rhombohedral lanthanum gallium oxide in #167, +0.75% strain applied along the [0001] axis / DFT-LDA / electron band mass: 0.47 m0
BaSrHf2O6 in P4/mmm, +2% uniaxial strain along [110] / DFT-LDA (remark: doubtful: the cells may differ in a second way, such as a distortion that only some of them made, so their differences needn't come from the stated change) / electron band mass: 0.48 m0